Simulation summary

DFT-PBEsol predicts that In3Ga2AlAs6 (P3m1) has a formation energy of -0.25 eV per atom. PBE0@PBE gives a (010)-oriented surface of ordered Sn0.5Ge0.5O2 (Cmmm) (d_slab = 6.6 Å) an ionization potential of 9.45 eV. DFT-r2SCAN gives a substitutional Sn impurity at the Ga site (site 3 of 3) in ordered Ga0.5Al0.5As (P3m1) (site fraction 1/9) a computed gap between filled and empty levels of 0.000 eV. DFT-r2SCAN gives BaSrZrTiO6 (F-43m) a formation energy of -3.50 eV per atom. DFT (LDA) gives a (001)-oriented surface of MnP-type nickel monosilicide (Pnma) (d_slab = 11.3 Å) a work function of 4.72 eV. As measured, NiSi (Pnma) has a work function of 4.82 eV. DFT-PBE gives a substitutional Sn impurity at the Ti site in delta-titanium(III) nitride (site fraction 1/16) a density of states within about 0.4 eV of the Fermi level of 0.387 states/eV per atom. DFT (LDA) predicts that the (10-11) surface of hcp Cd (P63/mmc) (14.3 Å film) (remark: doubtful: the cells may differ in a second way, such as a distortion that only some of them made, so their differences needn't come from the stated change) has a density of states within about 0.2 eV of the Fermi level of 0.308 states/eV per atom. HSE06@PBE predicts that the neutral O vacancy (site 2 of 4) in ordered Mg0.75Zn0.25O (Pmm2) (biaxial ε_∥ = +0.75% in (010) ({0001} in hexagonal indices), 32 atoms/cell) has a computed widest gap near the Fermi level of 2.588 eV and a computed gap between filled and empty levels of 2.588 eV. PBE+D3(BJ) predicts that a freestanding sheet of ordered Sn0.5Ge0.5Se2 (P2/m) (1-layer) has an electron affinity of 5.49 eV. DFT-PBEsol predicts that a neutral Si vacancy (next to 1 Ge, 4 Si and 5 W) in W4Ge3Si5 (Amm2) (24-atom cell) has a density of states within about 0.4 eV of the Fermi level of 0.330 states/eV per atom. DFT-r2SCAN gives a (110)-oriented surface of Nb2Cr2CN (P4mm) (d_slab = 4.3 Å) (remark: doubtful) a surface energy of 2.13 J/m². HSE06@PBE gives a (11-20)-oriented surface of SrSnMoO6 (P312) (d_slab = 10.7 Å) an electron affinity of 4.76 eV. DFT-PBEsol predicts that a (10-10)-oriented surface of NiAs-type SnCu (d_slab = 3.6 Å) has a work function of 4.35 eV. LAK gives a (110)-oriented surface of zircon-type gadolinium orthovanadate (d_slab = 7.7 Å) a largest spin moment on one atom of 6.703 μB. DFT-PBE gives a (11-20)-oriented surface of HfSiC2 (R3m) (d_slab = 9.8 Å) an ionization potential of 3.70 eV. optB86b-vdW gives Zn substituting for Pt in PtCu3 (Pm-3m) (1 in 8) a density of states within about 0.4 eV of the Fermi level of 0.336 states/eV per atom.